Computed values

Crystal	Symmetry	Case	Method	Result
B4 Co1 Sc1	Cmmm	spin-orbit: if heavy	DFT (r2SCAN)	phonon-limited resistivity at room temperature along the most conductive direction (r2SCAN, with any spin-orbit correction) 14.71 μΩ cm; maximum-to-minimum directional resistivity ratio from r2SCAN with any spin-orbit coupling correction 1.55; phonon-limited resistivity at 77 K from the Ziman formula (r2SCAN, including any spin-orbit correction) 0.73 μΩ cm; phonon-limited TCR at room temperature 0.534 % per K; electron transport relaxation time τ_tr at room temperature (Drude model, r2SCAN, incl. any SOC correction) 20.3 fs; r²SCAN intraband plasma frequency with spin-orbit coupling correction, if any 3.54 eV
As1 Ga1 Pd5	P4/mmm	(112)-oriented surface	DFT (r2SCAN)	specific surface energy 1.29 J/m2